DFT results

Calculations on an extra F atom in amorphous Cu50Ta50 (mean over cells, most stable site half filled in equilibrium with ideal F2 gas) with RPBE on rescaled r2SCAN geometries (remark: not checked against measurements; a learned potential made the glass) yield a base-10 logarithm of the gas pressure in bar at 25 °C of -56.9, a base-10 logarithm of the gas pressure in bar at 100 °C of -43.8 and a base-10 logarithm of the gas pressure in bar at 400 °C of -20.5.
With DFT-r2SCAN, we obtain for an added helium atom in amorphous TiN (mean over cells, most stable site half filled in equilibrium with ideal He gas) (remark: not checked against measurements; a learned potential made the glass) a base-10 logarithm of the gas pressure in bar at 25 °C of 21.3, a base-10 logarithm of the gas pressure in bar at 100 °C of 18.2 and a base-10 logarithm of the gas pressure in bar at 400 °C of 12.6.
With DFT-r2SCAN, we obtain for an added fluorine atom in amorphous Ru$_{72}$B$_{28}$ (avg. over cells, lowest-energy site occupancy 1/2, equilibrium with F$_{2}$ (ideal gas)) (remark: not checked against measurements; a most stable site has a host atom moved to another place, and a lower one may have been missed; a site's energy may be too low, if the glass itself settled; a learned potential made the glass) a base-10 logarithm of the gas pressure in bar at 25 °C of -19.2, a base-10 logarithm of the gas pressure in bar at 100 °C of -13.7 and a base-10 logarithm of the gas pressure in bar at 400 °C of -4.1.
With RPBE on rescaled r2SCAN geometries, we obtain for an extra Cl atom in amorphous Ta75Si25 (mean over cells, most stable site half filled in equilibrium with ideal Cl2 gas) (remark: not checked against measurements; a most stable site has a host atom moved to another place, and a lower one may have been missed; the glass itself settled at a site, which makes this unsure; a learned potential made the glass) a base-10 logarithm of the gas pressure in bar at 25 °C of 49.7, a base-10 logarithm of the gas pressure in bar at 100 °C of 41.6 and a base-10 logarithm of the gas pressure in bar at 400 °C of 27.3.
Calculations on an added fluorine atom in amorphous Ti$_{37}$Al$_{27}$C$_{36}$ (avg. over cells, lowest-energy site occupancy 1/2, equilibrium with F$_{2}$ (ideal gas)) with PBEsol on rescaled r2SCAN geometries (remark: not checked against measurements; a site's energy may be too low, if the glass itself settled; a cell of the glass isn't fully settled; a most stable site has a host atom moved to another place, and a lower one may have been missed; the glass itself settled at a site, which makes this unsure; a learned potential made the glass) yield a base-10 logarithm of the gas pressure in bar at 25 °C of -116.6, a base-10 logarithm of the gas pressure in bar at 100 °C of -91.4 and a base-10 logarithm of the gas pressure in bar at 400 °C of -47.0.